DFT results

27R-SiC (space group R3m), +2% uniaxial strain along [1-100], other dimensions held; GFN1-xTB (tight binding); electron effective mass 0.58 electron masses; vs lab value: unstrained SiC (α, P63mc): electron mass 0.6 m_e (averaged effective mass)
monoclinic Li2TaNbO6 (space group C2); PBEsol; electron effective mass 1.67 electron masses
trigonal Pb2Si3C5 (space group P3m1); optB88-vdW; electron effective mass 0.37 electron masses
rhombohedral In3Ga2P4As (space group R3m), -0.75% axial strain in the [0001] direction; PBE; electron effective mass 0.04 electron masses
rhombohedral ordered Ge0.1Si0.9 (space group R3m), (0001)-plane biaxial strain: -1.5%; GFN1-xTB (tight binding); electron effective mass 0.35 electron masses
tetragonal In2GaAl3P6 (space group P-4m2); PBE (remark: doubtful); electron effective mass 0.32 electron masses
trigonal Mg3ZrSn2O9 (space group P-3m1); PBE; electron effective mass 0.31 electron masses
monoclinic Al6P2As3Sb (space group Cm), ε = +1.6% along [001], all other strain components zero; PBE; electron effective mass 0.16 electron masses
rhombohedral ordered Ge1.5Si1.5N4 (space group R3); PBE+D3(BJ); electron effective mass 0.33 electron masses
2H-tungsten diselenide (space group P63/mmc), (0001)-plane biaxial strain: -0.75%; PBE; electron effective mass 0.46 electron masses
TiSnSi2O8 (space group Pmmm); r2SCAN; electron effective mass 0.98 electron masses
Sr2ZrTiO6 (space group P4mm), at 4 GPa; PW91+U; electron effective mass 0.64 electron masses